{"compound": "free-standing Hf0.5Zr0.5O2 slab (parent phase: tetragonal P42/nmc, orientation: (001), cation layers: 3)", "system": "indexed on a 3.6 × 3.6 × 5.2 Å cell, Hf and Zr in alternate planes, bare", "method": "PBEsol on r2SCAN+rVV10 geometries", "remark": "not checked against measurements", "E_surf (mean of both faces) [J/m²]": 1.35, "energy difference E − E_m (m: bulk monoclinic P21/c phase) [meV per cation]": 826.3, "parent-crystal ΔE vs. bulk monoclinic (P21/c) [meV per cation]": 106.7, "size of the vacuum-level shift from one face to the other [eV]": 0.01}
{"compound": "free-standing ZrO2 slab (parent phase: polar orthorhombic Pca21, orientation: (011), cation layers: 8)", "system": "polar axis c, in-plane lattice relaxed, with areas as cut, with 1 × (OH⁻ added on the positive face and H⁺ added on the negative face) per 38 Å² cell", "method": "r2SCAN on r2SCAN+rVV10 geometries", "remark": "not checked against measurements", "E_surf (mean of both faces, relative to the crystal and free H2O at 0 K) [J/m²]": 1.10, "energy with respect to the bulk monoclinic (P21/c) phase and isolated H2O at 0 K [meV per cation]": 373.5, "parent-crystal ΔE vs. bulk monoclinic (P21/c) [meV per cation]": 50.0}
{"compound": "freestanding polar orthorhombic (Pmn2_1) HfO2 (110) slab with 5 cation layers", "system": "indexed on a 3.4 × 5.1 × 3.8 Å cell, at -1.5% biaxial strain, bare", "method": "r2SCAN+rVV10", "remark": "not checked against measurements", "E_surf (mean of both faces, relative to the equally strained crystal) [J/m²]": 1.56, "total energy minus that of the strain-free bulk P21/c structure [meV per cation]": 568.0, "E_bulk(parent crystal, same strain) − E_bulk(monoclinic P21/c, unstrained) [meV per cation]": 126.8, "size of the vacuum-level shift from one face to the other [eV]": 0.00}